| Crystal | Space group | Case | Theory | Remark | Result |
|---|---|---|---|---|---|
| bare W(110) | - | C atom (in C8H23N4Ti; bonded to 3 H and N; one of 6 alike) of reacted Ti(NMe2)4 (split into C8H23N4Ti (on W) and H (on W)), coverage 0.88 per nm² | RPBE ΔSCF on r²SCAN+rVV10 geometries | not checked against measurements; other products may be lower; the hole is probably overscreened in this small cell; a charge-transfer final state, so the main line may lie higher | core-level C 1s binding-energy shift (relative to C bonded to 3 H and N in gaseous Ti(NMe2)4, a mean over 8 such atoms, after adding the adsorbate-free surface's work function) 0.31 eV |
| alpha-Al2O3 | R-3c | Hf on Al's site next to Zr on Al's site, in its lowest form at each charge | r2SCAN | not checked against measurements | relaxation volume ΔV_rel of the 0 charge state 22.6 Å3; strain derivative of the formation energy in charge state 0 under tensile biaxial strain in the (001) plane -714 meV/%; dE_f/dε (uniaxial stress ∥ [100], tensile ε > 0, q = 0) -252 meV/% |
| surface reaction Hf(N(CH3)2)2(NH3)* → Hf(N(CH3)2)2* + NH3* on HfN(100) with mixed Hf/N termination | - | - | r²SCAN+rVV10//rev-vdW-DF2 | this method puts whole depositions too far uphill | surface reaction energy ΔE, each adsorbate in its own cell -0.02 eV |
| rhombohedral LaAlO3 | - | bismuth incorporated on the aluminum sublattice | DD-RSH-CAM | a further charge may be stable | highest stable charge state 2 e; minimum stable charge state 0.00 e |
| bond scission step CoCl2* → CoCl* + Cl* on the Co/Si-terminated (100) facet of CoSi at an initial coverage of 5.1 I* per nm² | - | surface cell area 1.17 nm² | rev-vdW-DF2 | the layer rearranges into a higher form than its reference, and a lower one may exist; the search may have missed a lower arrangement of the layer | stretched Co-Cl bond length in the TS geometry (bond breaking) 3.15 Å; rigid-slab imaginary frequency at the first-order saddle point, given as a positive number 59 1/cm; net Bader charge on the adsorbate in the activated complex -1.04 e; change in forward activation energy on including zero-point energy 0.00 eV |
| (CH3)2NNH2 on Mo(110) with 10.7 preadsorbed NH per nm² | - | surface cell area 1.12 nm² | optB88-vdW//rev-vdW-DF2 | the same calculation in rev-vdW-DF2 missed its lab check on clean surfaces; it binds differently on the clean surface | weakening of adsorption relative to the clean surface (positive if weaker) 1.08 eV |
| clean CoSi2(111) surface with Si–Co–Si trilayer termination | - | surface Si atom (bonded to Co, and to 2 Cl and P of the adsorbate; 1.1 Å above the adsorbate-free surface's top heavy atom) beside reacted PCl3 (split into P (on Co and Si), 2 × Cl (on Si) and Cl (on Co and Si)), coverage = 0.91/nm2 | r²SCAN+rVV10 | other products may be lower | Si-Co bond distance 2.21 Å; shortest Si–Cl bond length to the adsorbate 2.06 Å; distance from Si to its farthest bonded Cl neighbour in the adsorbate 2.15 Å; d(Si–P_ads) 2.37 Å |
| alpha-quartz SiO2 | P3221 | C on Si's site next to S on O's site, charge -1, spin 1/2, about C1 symmetry, nucleus: O with 1 C at 1.36 Å and 1 Si at 1.62 Å, 1.36 Å from the atom with the most spin | HSE06 | a lower, rearranged state exists | ¹⁷O isotropic hyperfine coupling constant -11.9 MHz; ¹⁷O dipolar hyperfine coupling T (A∥ = a_iso + 2T) -18.4 MHz; ¹⁷O nuclear quadrupole coupling e²Qq/h -9.40 MHz; electric field gradient asymmetry parameter 0.32; integrated spin magnetization in the atom's Voronoi volume 0.096 electrons; s contribution to the site's PAW-sphere spin magnetisation 0.002 electrons |
| HfC | Fm-3m, #225 | Mn diffusion by exchange with a vacancy, at a C lattice site with a paired C vacancy, rich limits bounded by the pure elements or by spontaneously forming vacancies, no competing compounds included | PBEsol on r²SCAN geometries | the same calculation in r2SCAN missed its lab check; diffusion in real samples may be far faster | activation energy for diffusion including vacancy formation in the hafnium-rich limit 2.09 eV; activation energy for diffusion including vacancy formation in the carbon-rich limit 3.30 eV |
| gaseous Si(SiMe3)Cl3 | - | name: trichloro(trimethylsilyl)silane | CCSD(T)//ωB97X-D3(BJ) | - | ionization energy without geometry relaxation 9.86 eV; ionization energy (adiabatic) 8.95 eV |
| CH2CO adsorbate on RhSi(011) in the MnP structure type (axis setting b < a < c), Si-terminated and precovered with 15.2 Si atoms per nm² | - | surface cell area 1.58 nm² | rev-vdW-DF2 | this method missed its lab check on clean surfaces | Ead (negative = bound) -1.92 eV; weakening of adsorption relative to the clean surface (positive if weaker) -0.23 eV |
| otherwise clean Ge(001)-(2×1) surface | - | reaction NH2* → NH* + H* (decomposition of an adsorbed fragment; the group's H moves to a surface Ge atom that is two bonds from its site, and its N atom bonds to a surface Ge atom that is bonded to its site) at neighbouring atoms of two dimers in one row (Ge-NH2 and Ge-H), 2.56 nm² surface cell | RPBE//r²SCAN+rVV10 | not checked against measurements; a state with two lone dangling bonds may have a lower, spin-polarized form; its electronic state is in doubt | reaction energy, E(products) − E(reactants) 1.32 eV |
| S segregant at the N-terminated Ir(111)/WC-type TaN(0001) coincidence interface | - | substituting on the most compressed Ir site, one solute atom per 1.02 nm², matched at 16:13 surface cells, rotated by 13.9°, TaN strained by 2.7% and 2.7% | r2SCAN | not checked against measurements; an idealized interface, with no sites tried inside the TaN | segregation energy ΔE_seg from a bulk Ir substitutional site (negative if bound) -1.30 eV |
| HfO2 | Pca21, #29 | Lu on the Hf site (Lu_Hf), charge 0, spin 1/2, about C1 symmetry, nucleus: Hf with 7 O at 2.03 to 2.21 Å, 2.18 Å from the atom with the most spin | HSE06 | a lower, rearranged state exists; the defect's images may have set the spin's place; the electron may be partly the host's own; the isotropic part lacks core polarization | ¹⁷⁷Hf principal hyperfine coupling constant (smallest in magnitude) -21.8 MHz; ¹⁷⁷Hf HFC principal value Aii (second largest in magnitude) -23.4 MHz; principal component of A(¹⁷⁷Hf) with the largest absolute value -24.8 MHz |
| rutile TiO2 with 1 Ti replaced by Lu and 1 O by F in a supercell of 16 formula units | - | lowest-energy config. found, stress = 0, SG Cm, ideal rutile axes, a ≤ b | LDA | the same calculation in PBEsol on the r2SCAN+rVV10 structure missed its lab check; the rutile cell can't hold a distortion that may lower it | optical dielectric constant along the a axis 6.93; bb component of the electronic dielectric tensor 6.93; c-axis electronic dielectric constant 8.23 |
| α-Ga2O3 (R-3c) doped with Si on 3.12% of the Ga sites (1.3×10²¹ cm⁻³) | - | non-SOC calculation, ordered array of neutral impurities, host at its undoped r2SCAN lattice constants | LAK on r²SCAN geometries | not checked against measurements | free-electron count per dopant 1 |
| interstitially incorporated Nb in amorphous W2C | - | initial guess: largest voids, structure relaxed, mean across sites | RPBE on r²SCAN geometries | the same calculation in r2SCAN missed its lab check; a learned potential made the glass; some hops end in hardly any well; single hops understate the barrier to diffusion | activation energy of the lowest-barrier elementary jump 2.63 eV |
| Si2N2O (amorphous, surface groups per nm²: 1.7 NH2, 3.4 OH, 3.4 NH) | - | etch step (*NH)(*O)SiF2 + HF(g) → (*O)SiF3···*NH2 (HF adding across the Si-N back bond, with a neighbouring group of the surface as the proton's relay; once the site has reacted with 1 HF), before the step, the reacting Si has bonded neighbors F at 1.58 and 1.60 Å, O at 1.62 Å and N at 1.68 Å, simulation cell area 1.18 nm² | transition-state theory on HSE06-D3(BJ)//r²SCAN+rVV10 | r2SCAN+rVV10 missed its lab check on barriers; a higher saddle may lie on the way; its edge-sharing tetrahedra may be unusually reactive; one patch of a glass that a learned potential made; one site of one small amorphous model; the surface is metastable, as it has a lower form | log₁₀ of the barrier-crossing rate (s⁻¹ per free site) from the gas phase at 250 °C and 1 Torr -1.7; log₁₀ of the barrier-crossing rate (s⁻¹ per free site) from the gas phase at 600 °C and 1 Torr -0.4; log10 of the rate constant in s⁻¹ for reaction from the adsorbed state at 25 °C -9.9; log10 of the rate constant in s⁻¹ for reaction from the adsorbed state at 250 °C -0.4; log10 of the rate constant in s⁻¹ for reaction from the adsorbed state at 600 °C 4.5 |
| wurtzite GaN | P63mc | Zn on Ga's site next to a vacancy of Ga, net spin 3 μB at charge -1 and 2 μB at charge -2 | HSE06 | the spin is unsure; the pair isn't bound at some charges | (1−/2−) double acceptor level above the valence band 1.67 eV; (1−/2−) double acceptor level below the conduction band 1.55 eV |
| zb-AlN:B,Lu with B on 4.17% and Lu on 4.17% of cation sites | - | zero stress, one Al44B2Lu2N48 special quasirandom structure (SQS) | r²SCAN+rVV10 | the same calculation in HSE06 missed its lab check | computed bandgap energy (counting any defect levels) 3.57 eV |
| zinc-blende InP | - | C on the In site (C_In), q = -1, C relaxed off-site, no electron–phonon scattering, defect density 1e20 cm⁻³ | HSE06 (partly with r²SCAN force constants) + T-matrix and Boltzmann transport | the same calculation in r2SCAN missed its lab check on dopants that give free carriers; the defect's scattering is probably a little low; rough, as its electronic state depends on the k-points | average phonon-defect scattering rate at 0.5 THz 0.097 ns⁻¹; average phonon-defect scattering rate at 1 THz 2.5 ns⁻¹; average phonon-defect scattering rate at 1.5 THz 35 ns⁻¹; average phonon-defect scattering rate at 2 THz 72 ns⁻¹; average phonon-defect scattering rate at 3 THz 100 ns⁻¹ |
| atomic F adlayer on Rh(100) | - | surface cell area 1.16 nm² | optB88-vdW//rev-vdW-DF2 | - | E_f per adsorbate at 0.9 nm⁻² (average, referenced to F2(g)) -2.90 eV; E_f per adsorbate at 2.6 nm⁻² (average, referenced to F2(g)) -2.90 eV; E_f per adsorbate at 5.2 nm⁻² (average, referenced to F2(g)) -2.87 eV; E_f per adsorbate at 7.7 nm⁻² (average, referenced to F2(g)) -2.81 eV; E_f per adsorbate at 10.3 nm⁻² (average, referenced to F2(g)) -2.70 eV; E_f per adsorbate at 13.8 nm⁻² (average, referenced to F2(g)) -2.55 eV |
| Si(100)-(2×1) with one NH2 and one H coadsorbed on each dimer in a non-alternating arrangement along the row | - | surface N atom (bonded to 2 H and Si, and to Cl of the adsorbate; donating an H bond to N; level with the adsorbate-free surface's top heavy atom) beside intact adsorbed ClF3, coverage = 0.85/nm2 | r²SCAN+rVV10 | at best metastable, as a reacted form is lower | shortest N-H bond distance 1.02 Å; maximum N–H bond length 1.03 Å; N-Si bond distance 1.83 Å; d(N–Cl_ads) 2.05 Å; length of the hydrogen bond donated to nitrogen, measured between H and the acceptor 2.10 Å |
| the gas-phase protolysis SiBr2(OCH3)2 + CH3OH → SiBr(OCH3)3 + HBr | - | - | ωB97X-D3(BJ) | - | distance between the newly bonded Si and O atoms in the first product 1.62 Å; Mayer bond order between the newly bonded Si and O atoms in the first product 1.26; first product's Hirshfeld charge on silicon 0.50 e; length of the new hydrogen–bromine bond in the second reaction product 1.42 Å; H–Br Mayer bond order in the second product (new bond) 0.99 |